{"compound": "tetragonal Mg2PtAg", "space_group": "P4/mmm", "method": "r²SCAN", "zz component of the Mg electric-field-gradient tensor in its principal axis system [×10²¹ V/m²]": 0.04, "zz component of the Ag electric-field-gradient tensor in its principal axis system [×10²¹ V/m²]": 2.09, "EFG asymmetry (Ag)": 0.00}
{"compound": "tetragonal EuRuGe", "space_group": "P4/nmm", "method": "r²SCAN", "unscreened Drude plasma energy [eV]": 1.93, "minimum unscreened ħω_p over polarizations [eV]": 1.71, "lowest plasmon energy ħω_pl [eV]": 14.42, "solar absorptance of an opaque sample [%]": 51, "daylight transmission at 10 nm thickness [%]": 33, "hyperbolic spectral bandwidth Δ(ħω) [eV]": 0.00}